Calculated properties

Q: What does HSE06 give for NbZr2CrN4 (I-4m2) (spins ferromagnetic)?
A: The calculated bandgap energy is 0.0 eV.